Computed values

CaY2ZrO6 in R3, #146 was studied in DFT-r2SCAN, where its root mean square atomic displacement (O, ∥ c, 298 K) equals 0.085 Å and its O RMS displacement ⊥ c at 298 K equals 0.078 Å.
La2ZnCoO6 in R-3, #148 was studied in r²SCAN+U, where its root mean square atomic displacement (O, ∥ c, 298 K) equals 0.100 Å and its O RMS displacement ⊥ c at 298 K equals 0.089 Å.